DFT results

Formula	Symmetry	Case	Method	Remark	⁷³Ge isotropic HF parameter a [MHz]	⁷³Ge dipolar hyperfine constant T (A∥ = a_iso + 2T) [MHz]
zinc blende SiGe	F-43m	complex of a missing Si atom and a H interstitial, an ordered alloy, charge -1, spin 1, about C3v symmetry, nucleus: Ge with 4 Si at 2.40 to 2.42 Å, 4.09 Å from the atom with the most spin, mean of 6 alike	HSE06 hybrid DFT	the isotropic part lacks core polarization	-4.79	-0.95
diamond-cubic Ge	Fd-3m	vacancy of Ge next to a vacancy of Ge, at the measured lattice, charge -2, spin 1, about C2h symmetry, nucleus: Ge with 4 Ge at 2.45 to 2.52 Å, 2.52 Å from the atom with the most spin, mean of 4 alike	PBEsol on HSE06 geometries	the ground state is unsure; probably depends on the cell's size; the isotropic part lacks core polarization	-4.41	-0.78